crystal	space group	functional	result
tetragonal La$_{2}$MnRh$_{4}$As$_{3}$	P$\bar{4}$m2	DFT-r2SCAN	partial DOS of La 5d states at E$_{F}$ per eV and La atom 0.56; partial DOS of La 4f states at E$_{F}$ per eV and La atom 0.073; partial DOS of Mn 3d states at E$_{F}$ per eV and Mn atom 0.36; partial DOS of Rh 4d states at E$_{F}$ per eV and Rh atom 0.59; partial DOS of As 4s states at E$_{F}$ per eV and As atom 0.017; partial DOS of As 4p states at E$_{F}$ per eV and As atom 0.30
hexagonal LaMgTl	P$\bar{6}$2m	DFT-r2SCAN	partial DOS of La 5d states at E$_{F}$ per eV and La atom 0.14; partial DOS of La 4f states at E$_{F}$ per eV and La atom 0.016; partial DOS of Tl 6s states at E$_{F}$ per eV and Tl atom 0.001; partial DOS of Tl 6p states at E$_{F}$ per eV and Tl atom 0.059
Y6PdAu5	Cmmm	DFT-r2SCAN	partial DOS of Y 4d states at E$_{F}$ per eV and Y atom 0.63; partial DOS of Pd 4d states at E$_{F}$ per eV and Pd atom 0.18; partial DOS of Au 5d states at E$_{F}$ per eV and Au atom 0.080
monoclinic PdAl$_{3}$	P2$_{1}$/m	DFT-r2SCAN	partial DOS of Pd 4d states at E$_{F}$ per eV and Pd atom 0.14; partial DOS of Al 3p states at E$_{F}$ per eV and Al atom 0.20
tetragonal ScPd$_{9}$Al$_{2}$	P4/mmm	DFT-r2SCAN	partial DOS of Sc 3d states at E$_{F}$ per eV and Sc atom 0.36; partial DOS of Pd 4d states at E$_{F}$ per eV and Pd atom 0.68; partial DOS of Al 3p states at E$_{F}$ per eV and Al atom 0.13
cubic CaLaRh$_{4}$	F$\bar{4}$3m	DFT-r2SCAN	partial DOS of Ca 3d states at E$_{F}$ per eV and Ca atom 0.11; partial DOS of La 5d states at E$_{F}$ per eV and La atom 0.28; partial DOS of La 4f states at E$_{F}$ per eV and La atom 0.045; partial DOS of Rh 4d states at E$_{F}$ per eV and Rh atom 0.89
hexagonal Ca$_{3}$Pd$_{2}$In$_{3}$	P$\bar{6}$2m	DFT-r2SCAN	partial DOS of Ca 3d states at E$_{F}$ per eV and Ca atom 0.33; partial DOS of Pd 4d states at E$_{F}$ per eV and Pd atom 0.18; partial DOS of In 5s states at E$_{F}$ per eV and In atom 0.031; partial DOS of In 5p states at E$_{F}$ per eV and In atom 0.70
B4Co4Tm	P42/nmc, tetragonal	DFT-r2SCAN	partial DOS of Tm 5d states at E$_{F}$ per eV and Tm atom 0.26; partial DOS of Co 3d states at E$_{F}$ per eV and Co atom 0.51; partial DOS of B 2p states at E$_{F}$ per eV and B atom 0.15
Hf4Ni3Ir	Pmm2	DFT-r2SCAN	partial DOS of Hf 5d states at E$_{F}$ per eV and Hf atom 0.78; partial DOS of Ni 3d states at E$_{F}$ per eV and Ni atom 0.25; partial DOS of Ir 5d states at E$_{F}$ per eV and Ir atom 0.24
cubic ZrIrPdAl	F$\bar{4}$3m	DFT-r2SCAN	partial DOS of Zr 4d states at E$_{F}$ per eV and Zr atom 0.59; partial DOS of Ir 5d states at E$_{F}$ per eV and Ir atom 0.45; partial DOS of Pd 4d states at E$_{F}$ per eV and Pd atom 0.35; partial DOS of Al 3p states at E$_{F}$ per eV and Al atom 0.38
orthorhombic Hf$_{2}$TaCo$_{2}$	Immm	DFT-r2SCAN	partial DOS of Hf 5d states at E$_{F}$ per eV and Hf atom 0.84; partial DOS of Ta 5d states at E$_{F}$ per eV and Ta atom 0.67; partial DOS of Co 3d states at E$_{F}$ per eV and Co atom 0.59
cubic TiVRuAl	F$\bar{4}$3m	DFT-r2SCAN	partial DOS of Ti 3d states at E$_{F}$ per eV and Ti atom 0.68; partial DOS of V 3d states at E$_{F}$ per eV and V atom 1.08; partial DOS of Ru 4d states at E$_{F}$ per eV and Ru atom 0.67; partial DOS of Al 3p states at E$_{F}$ per eV and Al atom 0.40
hexagonal TbCd$_{2}$	P6/mmm	DFT-r2SCAN	partial DOS of Tb 5d states at E$_{F}$ per eV and Tb atom 1.25; partial DOS of Cd 4d states at E$_{F}$ per eV and Cd atom 0.014
cubic NiSb$_{3}$	Im$\bar{3}$	DFT-r2SCAN	partial DOS of Ni 3d states at E$_{F}$ per eV and Ni atom 0.77; partial DOS of Sb 5s states at E$_{F}$ per eV and Sb atom 0.11; partial DOS of Sb 5p states at E$_{F}$ per eV and Sb atom 0.43
orthorhombic Ru$_{3}$Ir$_{5}$	Pmm2	DFT-r2SCAN	partial DOS of Ru 4d states at E$_{F}$ per eV and Ru atom 0.90; partial DOS of Ir 5d states at E$_{F}$ per eV and Ir atom 0.87
B5CuNi12	Immm, orthorhombic	DFT-r2SCAN	partial DOS of Ni 3d states at E$_{F}$ per eV and Ni atom 0.55; partial DOS of Cu 3d states at E$_{F}$ per eV and Cu atom 0.16; partial DOS of B 2p states at E$_{F}$ per eV and B atom 0.19
monoclinic LuScCoSi$_{2}$	C2/m	DFT-r2SCAN	partial DOS of Lu 5d states at E$_{F}$ per eV and Lu atom 0.66; partial DOS of Lu 4f states at E$_{F}$ per eV and Lu atom 0.003; partial DOS of Sc 3d states at E$_{F}$ per eV and Sc atom 0.46; partial DOS of Co 3d states at E$_{F}$ per eV and Co atom 0.65; partial DOS of Si 3p states at E$_{F}$ per eV and Si atom 0.17
Sc5ZrIn3	P63/mcm	DFT-r2SCAN	partial DOS of Sc 3d states at E$_{F}$ per eV and Sc atom 0.99; partial DOS of Zr 4d states at E$_{F}$ per eV and Zr atom 0.45; partial DOS of In 5s states at E$_{F}$ per eV and In atom 0.005; partial DOS of In 5p states at E$_{F}$ per eV and In atom 0.14
cubic ScCoIrGa	F$\bar{4}$3m	DFT-r2SCAN	partial DOS of Sc 3d states at E$_{F}$ per eV and Sc atom 0.23; partial DOS of Co 3d states at E$_{F}$ per eV and Co atom 0.33; partial DOS of Ir 5d states at E$_{F}$ per eV and Ir atom 0.23; partial DOS of Ga 4s states at E$_{F}$ per eV and Ga atom 0.014; partial DOS of Ga 4p states at E$_{F}$ per eV and Ga atom 0.21
AgZn5Al2	Pbam	DFT-r2SCAN	partial DOS of Ag 4d states at E$_{F}$ per eV and Ag atom 0.061; partial DOS of Zn 3d states at E$_{F}$ per eV and Zn atom 0.011; partial DOS of Al 3p states at E$_{F}$ per eV and Al atom 0.36
tetragonal Fe$_{3}$NiAl$_{4}$	P4/mmm	DFT-r2SCAN	partial DOS of Fe 3d states at E$_{F}$ per eV and Fe atom 0.45; partial DOS of Ni 3d states at E$_{F}$ per eV and Ni atom 0.32; partial DOS of Al 3p states at E$_{F}$ per eV and Al atom 0.13
tetragonal CaAu$_{2}$GaAl	I$\bar{4}$m2	DFT-r2SCAN	partial DOS of Ca 3d states at E$_{F}$ per eV and Ca atom 0.42; partial DOS of Au 5d states at E$_{F}$ per eV and Au atom 0.12; partial DOS of Ga 4s states at E$_{F}$ per eV and Ga atom 0.056; partial DOS of Ga 4p states at E$_{F}$ per eV and Ga atom 0.56; partial DOS of Al 3p states at E$_{F}$ per eV and Al atom 0.51
Ru4CuGa5	P4/mmm	DFT-r2SCAN	partial DOS of Ru 4d states at E$_{F}$ per eV and Ru atom 1.15; partial DOS of Cu 3d states at E$_{F}$ per eV and Cu atom 0.11; partial DOS of Ga 4s states at E$_{F}$ per eV and Ga atom 0.033; partial DOS of Ga 4p states at E$_{F}$ per eV and Ga atom 0.16
orthorhombic Zr$_{2}$V$_{3}$Co	Amm2	DFT-r2SCAN	partial DOS of Zr 4d states at E$_{F}$ per eV and Zr atom 0.73; partial DOS of V 3d states at E$_{F}$ per eV and V atom 0.88; partial DOS of Co 3d states at E$_{F}$ per eV and Co atom 0.53
hexagonal Mg$_{4}$Pd$_{2}$In	P6$_{3}$/mmc	DFT-r2SCAN	partial DOS of Pd 4d states at E$_{F}$ per eV and Pd atom 0.13; partial DOS of In 5s states at E$_{F}$ per eV and In atom 0.046; partial DOS of In 5p states at E$_{F}$ per eV and In atom 0.67
orthorhombic NbCo$_{2}$Ir	Cmcm	DFT-r2SCAN	partial DOS of Nb 4d states at E$_{F}$ per eV and Nb atom 0.29; partial DOS of Co 3d states at E$_{F}$ per eV and Co atom 0.57; partial DOS of Ir 5d states at E$_{F}$ per eV and Ir atom 0.37
V3Ru4Si	R-3m	DFT-r2SCAN	partial DOS of V 3d states at E$_{F}$ per eV and V atom 1.19; partial DOS of Ru 4d states at E$_{F}$ per eV and Ru atom 0.41; partial DOS of Si 3p states at E$_{F}$ per eV and Si atom 0.029
Ni2P2Tm	I4/mmm, tetragonal	DFT-r2SCAN	partial DOS of Tm 5d states at E$_{F}$ per eV and Tm atom 0.26; partial DOS of Ni 3d states at E$_{F}$ per eV and Ni atom 0.33; partial DOS of P 3p states at E$_{F}$ per eV and P atom 0.17
LaNi2GeN	Cmcm	DFT-r2SCAN	partial DOS of La 5d states at E$_{F}$ per eV and La atom 0.23; partial DOS of La 4f states at E$_{F}$ per eV and La atom 0.091; partial DOS of Ni 3d states at E$_{F}$ per eV and Ni atom 0.62; partial DOS of Ge 4s states at E$_{F}$ per eV and Ge atom 0.034; partial DOS of Ge 4p states at E$_{F}$ per eV and Ge atom 0.32; partial DOS of N 2p states at E$_{F}$ per eV and N atom 0.41
tetragonal Pd$_{5}$Pt$_{4}$Au	P4/mmm	DFT-r2SCAN	partial DOS of Pd 4d states at E$_{F}$ per eV and Pd atom 1.32; partial DOS of Pt 5d states at E$_{F}$ per eV and Pt atom 1.51; partial DOS of Au 5d states at E$_{F}$ per eV and Au atom 0.20
monoclinic Sc$_{2}$Mg$_{3}$Ga$_{3}$	Pm	DFT-r2SCAN	partial DOS of Sc 3d states at E$_{F}$ per eV and Sc atom 0.81; partial DOS of Ga 4s states at E$_{F}$ per eV and Ga atom 0.043; partial DOS of Ga 4p states at E$_{F}$ per eV and Ga atom 0.32
Pd4Zn2InSn	P4/mmm	DFT-r2SCAN	partial DOS of Pd 4d states at E$_{F}$ per eV and Pd atom 0.23; partial DOS of Zn 3d states at E$_{F}$ per eV and Zn atom 0.007; partial DOS of In 5s states at E$_{F}$ per eV and In atom 0.068; partial DOS of In 5p states at E$_{F}$ per eV and In atom 0.50; partial DOS of Sn 5s states at E$_{F}$ per eV and Sn atom 0.088; partial DOS of Sn 5p states at E$_{F}$ per eV and Sn atom 0.49